DFT results

formula & space group & case & theory & average outward relaxation of the first-neighbor shell around the defect [Å] & max. displacement of host atoms [Å] \\
\hline
ordered GaAs0.5Sb0.5 & R3m, rhombohedral & neutral Ga vacancy (V(Ga)) (next to 4 As), simulation box of 32 atoms & DFT-PBEsol & -0.194 & 0.308 \\
ordered SnSSe0.5Te0.5 & P3m1, trigonal & neutral Se vacancy (V(Se)), simulation box of 24 atoms & PBE+D3(BJ) & 0.002 & 0.575 \\